Calculations on the reaction cyclo[C(CH2CH3)CH2CHCHCHCH]* → PhEt* + H* on Ru(10-15) (PhEt: ethylbenzene) with rev-vdW-DF2 (remark: this method missed its lab check) yield an activation barrier from the adsorbed reactant of 0.47 eV.

Calculations on the reaction Mo(CH2CHCH2)Cp(CO)2* → Mo(CH2CHCH2)Cp(CO)* + CO* on Mo(110) with optB88-vdW//rev-vdW-DF2 (remark: the same calculation in rev-vdW-DF2 missed its lab check; it probably has a faster way to split) yield an activation barrier from the adsorbed reactant of 0.35 eV and an energy of the transition state relative to the gas-phase reactant of -4.50 eV.